{"compound": "Hf8Ti4OsRu3", "space_group": "I4/mmm, #139", "method": "BEEF-vdW", "mean density of states in a window of roughly ±0.4 eV centred on EF [states/eV per atom]": 1.169}
{"compound": "Ti2SiAsTe2", "system": "neutral antisite arsenic on the titanium sublattice in a sheet, 24-atom cell", "method": "HISS", "mean density of states in a window of roughly ±0.4 eV centred on EF [states/eV per atom]": 0.257}
{"compound": "Ca3Pt8In", "space_group": "R3m, #160", "method": "PBEsol", "mean density of states in a window of roughly ±0.4 eV centred on EF [states/eV per atom]": 0.473}
{"compound": "Mg2NbIn", "space_group": "P4/mmm, #123", "system": "zinc-on-indium substitution, 1 in 8", "method": "HSE06", "mean density of states in a window of roughly ±0.4 eV centred on EF [states/eV per atom]": 0.304}
{"compound": "Zr6AuSn", "space_group": "Pm-3, #200", "system": "neutral vacant zirconium site, 32-atom cell", "method": "r2SCAN+SOC", "mean density of states in a window of roughly ±0.4 eV centred on EF [states/eV per atom]": 0.929}
{"compound": "MgRh2Si", "space_group": "Fm-3m, #225", "method": "OFR2", "mean density of states in a window of roughly ±0.4 eV centred on EF [states/eV per atom]": 0.364}
{"compound": "NbWS2Te2", "system": "neutral antisite sulfur on the tellurium sublattice (next to 2 Nb and 1 W) in a sheet, 36-atom cell", "method": "r2SCAN+SOC", "mean density of states in a window of roughly ±0.4 eV centred on EF [states/eV per atom]": 0.466}
{"compound": "HfRu3C", "space_group": "Pm-3m, #221", "system": "fluorine-on-carbon substitution, 1 in 8", "method": "r2SCAN", "mean density of states in a window of roughly ±0.4 eV centred on EF [states/eV per atom]": 0.526}
{"compound": "Y3O", "space_group": "R-3c", "method": "PBEsol", "mean density of states in a window of roughly ±0.4 eV centred on EF [states/eV per atom]": 1.057}
{"compound": "CaMg8Pd4", "space_group": "C2/m, #12", "system": "titanium-on-calcium substitution, 1 in 4", "method": "r2SCAN", "mean density of states in a window of roughly ±0.4 eV centred on EF [states/eV per atom]": 0.406, "spin polarization ratio near the Fermi energy [%]": 3.51, "total spin magnetic moment of the cell [μB]": 2.757, "largest local spin magnetic moment μ_spin [μB]": 1.855}
{"compound": "Nb3Mo", "space_group": "P4/mmm, #123", "system": "neutral vacant molybdenum site, 32-atom cell", "method": "r2SCAN-L", "mean density of states in a window of roughly ±0.4 eV centred on EF [states/eV per atom]": 1.173}
{"compound": "LaAuGa2", "space_group": "R-3m, #166", "system": "neutral antisite gallium on the gold sublattice, 32-atom cell", "method": "PBEsol", "mean density of states in a window of roughly ±0.4 eV centred on EF [states/eV per atom]": 0.467}